First-principles data

At the PBE+D3 level, a nanosheet of In2S3 shows an electron affinity (EA) of 5.76 eV.